Calculated properties

Ge3N8Si3 (C2) (+3.6% uniaxial strain along [100]) was studied in HSE06@PBE, where its theoretical direct band gap equals 4.062 eV.